A neutral Sn vacancy (5-fold site) in Pb2CdSn3S6 [#2] (36-atom supercell) was studied in GGA-PBEsol, where its average displacement of first-nearest-neighbor atoms away from the defect site equals 0.091 Å and its maximum host-atom displacement equals 0.646 Å.

PdAu3Sn6 [#14] was studied in GGA-PBEsol, where its lattice constant a equals 7.210 Å, its lattice constant b equals 6.489 Å, its cell length c equals 11.85 Å, its ρ equals 10.40 g cm⁻³, its average nearest-neighbor distance ⟨dNN⟩ equals 2.716 Å and its lattice parameter β (conventional cell) equals 125.7 °.